Simulation summary

compound & space group & system & method & remark & mean electron effective mass [electron masses] & experimental value \\
\hline
CsBaHgBi & F-43m & - & TM & - & 0.17 & - \\
monoclinic Pb₆STe₅ & C2/m & (010) biaxial strain, ε = -2% & GLLB-SC & - & 0.16 & - \\
monoclinic Sr₄BiBr₅ & C2/m & - & r2SCAN & - & 0.37 & - \\
hexagonal Kr (krypton) & P6₃/mmc & at a pressure of 8 GPa & r2SCAN+rVV10 & - & 0.34 & Kr (solid, Fm-3m) at ambient pressure: electron mass = 0.5 m_e (from Wannier series of methyl iodide impurity, impurity absorption spectra) \\
hexagonal BP (boron monophosphide) & P6₃/mmc & (0001) biaxial strain, ε = -1.5% & r2SCAN+rVV10 & - & 0.40 & unstrained BP (zincblende, F-43m): electron mass = 0.67 m_e (300 K) \\
AgAl3As2Se2 & P-4m2 & - & HSE06 & - & 0.16 & - \\
trigonal LiNiO₆I & P312 & - & PBEsol+U & - & 2.53 & - \\
tetragonal ordered CuGa₀.₅Al₀.₅S₂ & I4̄ & under uniaxial strain of -1.5% in the [110] direction & HSE06 & - & 0.23 & - \\
Pb3CdSnTe5 & R3m & - & PBEsol & doubtful: the gap is so narrow that the bands may be inverted & 0.12 & - \\
rhombohedral Ga₄B₃Sb₇ & R3 & - & r2SCAN & doubtful & 0.17 & - \\
orthorhombic Al₈N₇As & Fmm2 & - & PBEsol & - & 0.29 & - \\
alpha-silver gallate & R3̄m & under uniaxial strain of +0.8% in the [0001] direction & LAK & - & 0.33 & - \\
tetragonal ordered CdSe₀.₅Te₀.₅ & P4̄m2 & +3% [100] uniaxial strain, lateral dimensions fixed & PBEsol & doubtful: the gap is so narrow that the bands may be inverted & 0.04 & - \\
tetragonal SrAgTeBr & P4/nmm & - & PBEsol & - & 0.32 & - \\
tetragonal Ta₄Fe₂NiPdSn₄ & I4̄ & - & PBEsol & - & 0.82 & - \\
rhombohedral Ga₂AlB₂P₅ & R3m & under uniaxial strain of +1% in the [0001] direction & r2SCAN & - & 0.38 & - \\
trigonal PbZn₂Se₂Te & P3m1 & - & SCAN & - & 0.74 & - \\
orthorhombic Mg₃OSe₂ & Immm & - & PBEsol & - & 0.17 & - \\
cubic Cs₂PdH₆ & Fm3̄m & - & LDA & - & 1.02 & - \\
orthorhombic PbHg₄S₃Se₂ & Imm2 & - & r2SCAN+rVV10 & - & 0.11 & - \\
monoclinic C₄H₁₀F₄GeS₂ & P2₁/c & at a pressure of 4.5 GPa & HSE06+D3(BJ) & - & 1.70 & - \\
rhombohedral Ag₂MnWO₆ & R3 & - & r2SCAN & - & 2.80 & - \\
Ba3SrGe2O8 & Amm2 & +3% shear strain between [100] and [010] & BEEF-vdW & - & 0.43 & - \\
orthorhombic CTe₂ (carbon ditelluride) & Pbcn & (001)-plane biaxial strain: +2.4%, cell clamped out of plane & r2SCAN+D3(BJ) & doubtful & 0.84 & - \\